Simulation summary

When Nb3TeI7 (P3m1) (ε_[11-20] = -1.6%, uniaxial) is calculated with r²SCAN+D3(BJ), the average electron effective mass is 0.88 m0.
When C3H5AuFN (P2_1/m) is calculated with r²SCAN+D4+SOC (remark: doubtful), the average electron effective mass is 1.78 m0.
When lanthanum copper lead sulfide (La3CuPbS7) (P6_3) is calculated with LDA, the average electron effective mass is 0.66 m0.
When scandium indium lead bromide (ScInPbBr6) (P312) is calculated with r2SCAN, the average electron effective mass is 3.28 m0.
When BeAs2 (C2/c) (+1.6% biaxial strain in the (001) plane, other dimensions held) is calculated with r2SCAN, the average electron effective mass is 0.17 m0.
When the Ti-Co-Ir-Bi compound Ti4Co3IrBi4 (P-43m) is calculated with r2SCAN, the average electron effective mass is 1.55 m0.
When lithium lutetium nickel silicide (LiLuNiSi) (F-43m) is calculated with EV93, the average electron effective mass is 0.65 m0.
When Na2MgSnCl6 (R3) is calculated with WC (remark: doubtful), the average electron effective mass is 1.08 m0.
We ran LDA on potassium tetrafluoromanganate(II) (K2MnF4) (Fmmm) (in the Rb2MnF4 lattice) and found that its average electron effective mass is 0.54 m0.
When barium hafnium titanium oxide (Ba3HfTi2O9) (Amm2) is calculated with PBEsol, the average electron effective mass is 0.81 m0.
We ran PBEsol on PtSeO4 (Cmcm) (at 2.5 GPa) (remark: doubtful: the gap is so narrow that the bands may be inverted) and found that its average electron effective mass is 0.50 m0.
We ran r2SCAN on Na2YAsO4 (P2/m) and found that its average electron effective mass is 0.47 m0.
When Sc2VPO8 (I-4m2) (at 1.5 GPa) is calculated with r2SCAN, the average electron effective mass is 1.61 m0.
When the Li-Th-Bi compound Li2ThBi2 (P-3m1) (at 1 GPa) is calculated with PBEsol, the average electron effective mass is 0.32 m0.
We ran r2SCAN on Ge5Si2 (R3m) (at 6 GPa) and found that its average electron effective mass is 0.26 m0.
When K4Au2PBi (Amm2) (ε_[100] = -1%, uniaxial) is calculated with r2SCAN, the average electron effective mass is 0.37 m0.
We ran r2SCAN on lead magnesium sulfide (Pb3Mg2S5) (I4/mmm) and found that its average electron effective mass is 0.22 m0.
When Tl2VSCl5 (I4mm) (in the Tl2TaSCl5 lattice) is calculated with BLYP, the average electron effective mass is 2.46 m0.
When beryllium zinc telluride (Be4ZnTe5) (I-4m2) is calculated with PBEsol, the average electron effective mass is 0.38 m0.
When C6H12N2O8 (P-1) (at 6 GPa) is calculated with HSE06+D3 (remark: doubtful), the average electron effective mass is 3.23 m0.
When ordered Ta0.5Nb0.5N (Imm2) (-2% isotropic strain within the (001) plane) is calculated with PBEsol (remark: doubtful: the gap is so narrow that the bands may be inverted), the average electron effective mass is 0.40 m0.
When HfSn2S2Se4 (Cm) is calculated with vdW-DF-cx, the average electron effective mass is 0.90 m0.
When SbAs3Te6 (P2_1/m) (+2.4% isotropic strain within the (001) plane) is calculated with TM, the average electron effective mass is 0.19 m0.
When KHSO3 (P-1) (in the KHSeO3 lattice) is calculated with r2SCAN, the average electron effective mass is 1.46 m0.
We ran r²SCAN+D3(BJ) on C6H8FNS2 (P4_1) (remark: doubtful) and found that its average electron effective mass is 5.62 m0.
When NaLiZnS2 (P3m1) is calculated with PBEsol, the average electron effective mass is 0.20 m0.
We ran rSCAN on MgZnTe2O8 (P2) (on the lattice of MgZnW2O8) and found that its average electron effective mass is 0.32 m0.
When RaMgSbH (P3m1) (on the lattice of RaMgAsH) is calculated with r²SCAN+SOC, the average electron effective mass is 0.32 m0.
We ran HSE06 on Li2Al2SiS6 (Cc) and found that its average electron effective mass is 0.42 m0.
When CaLaPTe (R3m) is calculated with HSE06, the average electron effective mass is 0.36 m0.
We ran HSE06 on BaMgAsO4F (C2/c) and found that its average electron effective mass is 0.45 m0.
When KAgO2 (Pmmm) (-3% biaxial strain in the (001) plane) is calculated with SCAN, the average electron effective mass is 0.74 m0.